VWO₄ [I4₁md, no. 109] was studied in r2SCAN-L (remark: doubtful: it includes the strain energy of another functional's geometry), where its enthalpy of mixing ΔH_mix from the P42/mnm end members VO₂ and WO₂ equals -41.33 meV per atom.